With PBE, we obtain for the (001) surface of beta-TaNO (P21/c) (10.3 Å film) a valence band maximum below the vacuum level of 6.92 eV.

Calculations on the (11-20) surface of Sn2GeSeTe2 (P3m1) (4.3 Å film) with HSE06@PBE yield a valence band maximum below the vacuum level of 5.04 eV.

Calculations on a freestanding sheet of ordered In₀.₂₅Ga₀.₇₅Se (Cm) (2 monolayers) with HSE06@PBE (remark: doubtful) yield a valence band maximum below the vacuum level of 5.84 eV.

Calculations on the (110) surface plane of rock salt PbSe (Fm-3m) (d_slab = 8.8 Å) with HSE06 yield a valence band maximum below the vacuum level of 5.14 eV.

With r2SCAN, we obtain for the (110) surface plane of LiAsSe₂ (C2/m) (d_slab = 10.8 Å) a valence band maximum below the vacuum level of 5.25 eV.

With PBEsol, we obtain for the (11-20) surface plane of Al₂O₃ (R-3) (d_slab = 7.2 Å) a valence band maximum below the vacuum level of 7.29 eV.

With PBE+D3(BJ), we obtain for a freestanding sheet of Ge₂CO₂ (I-4m2) (2 monolayers) a valence band maximum below the vacuum level of 7.57 eV.

With HSE06@PBE, we obtain for a freestanding sheet of InGaSSe (P6₃mc) (4 monolayers) (remark: doubtful) a valence band maximum below the vacuum level of 6.10 eV.

With HSE06@PBE, we obtain for the (010) surface of Na2Zn2S3 (P21/c) (10.6 Å film) a valence band maximum below the vacuum level of 5.78 eV.

With LDA, we obtain for a (111)-cut slab of CaF₂ (film thickness ~9 Å) a valence band maximum below the vacuum level of 8.26 eV.

With LDA, we obtain for the (100) surface plane of ordered Sn₀.₅Si₀.₅O₂ (P-42₁m) (d_slab = 9.1 Å) a valence band maximum below the vacuum level of 7.55 eV.

Calculations on a freestanding sheet of PtSSe with PBE (remark: doubtful) yield a valence band maximum below the vacuum level of 6.32 eV.

With PBEsol, we obtain for the (11-20) surface plane of Mg₂Zn₂S₃Se (P3m1) (d_slab = 9.9 Å) a valence band maximum below the vacuum level of 5.86 eV.

With RPBE, we obtain for the (001) surface plane of karrooite (MgTi₂O₅) (d_slab = 15.2 Å) a valence band maximum below the vacuum level of 6.00 eV.

With HSE06@PBE, we obtain for a sheet of BiSb3Se2Te4 (Pm) (2 layers) a valence band maximum below the vacuum level of 4.85 eV.

With HSE06@PBE, we obtain for the (001) surface of SiGe (C2/m) (6.7 Å film, hydrogen-capped) a valence band maximum below the vacuum level of 5.39 eV.

With r2SCAN, we obtain for the (010) surface of HfTiO4 (P21212) (10.1 Å film) a valence band maximum below the vacuum level of 7.08 eV.

Calculations on the (110) surface of BN (F-43m) (5.1 Å film) with PBE yield a valence band maximum below the vacuum level of 6.46 eV.

With WC, we obtain for the (10-11) surface plane of R8 Si (10.4-Å-thick slab passivated with hydrogen) a valence band maximum below the vacuum level of 4.33 eV.

With HSE06@PBE, we obtain for the (001) surface plane of MgO (d_slab = 10.4 Å) a valence band maximum below the vacuum level of 6.48 eV. Experiment gives MgO (Fm-3m) an ionisation energy of 6.7 eV (MIES).

With PBEsol, we obtain for the (001) surface plane of wolframite NiWO₄ (d_slab = 9.8 Å) (remark: not the ground state) a valence band maximum below the vacuum level of 6.29 eV.

Calculations on the (11-20) surface plane of Ga₂AlSb₃ (P3m1) (d_slab = 8.8 Å) with HSE06@PBE yield a valence band maximum below the vacuum level of 4.95 eV.

With r2SCAN+rVV10, we obtain for a sheet of SnBiSbTe4 (R3m) (1 layer) (remark: doubtful) a valence band maximum below the vacuum level of 5.16 eV.

With LDA, we obtain for the (110) surface plane of zinc blende BP (F-43m) (d_slab = 6.4 Å) a valence band maximum below the vacuum level of 5.87 eV.

Calculations on the (11-20) surface of InAlO3 (R3c) (10.4 Å film) with HSE06 yield a valence band maximum below the vacuum level of 7.58 eV.

Calculations on the (0001) surface plane of β-Ge₃N₄ (d_slab = 7.7 Å) with r2SCAN yield a valence band maximum below the vacuum level of 6.16 eV.

With HSE06@PBE, we obtain for the (010) surface of AlBN2 (Cm) (8.1 Å film) a valence band maximum below the vacuum level of 5.60 eV.

Calculations on the (100) surface plane of NbNO (I4₁md) (d_slab = 7.8 Å) with PBE yield a valence band maximum below the vacuum level of 6.35 eV.

Calculations on the (110) surface plane of cubic K₂SiF₆ (Fm-3m) (d_slab = 11.7 Å) with HSE06@PBE yield a valence band maximum below the vacuum level of 10.13 eV.

With rev-vdW-DF2, we obtain for a freestanding sheet of 2H-WSSe (P6₃mc) (3 monolayers) (remark: doubtful) a valence band maximum below the vacuum level of 5.92 eV.

Calculations on a sheet of Sn2SeS3 (P-3m1) (3 layers) with PBE0@PBE yield a valence band maximum below the vacuum level of 7.29 eV.

Calculations on the (11-20) surface plane of wurtzite SnC (3.5-Å-thick slab passivated with hydrogen) with PBE0@PBE yield a valence band maximum below the vacuum level of 6.37 eV.